First-principles data

(110) RuSn surface (space group Pm3̄m), 18.1-Å-thick slab by DFT (PBEsol) -> surface energy 1.17 J/m²
HfTa₂Al₂ (space group P4/mbm) by MACE-MPA-0 (machine-learned potential) (remark: without LO-TO splitting) -> highest zone-center phonon 366 cm⁻¹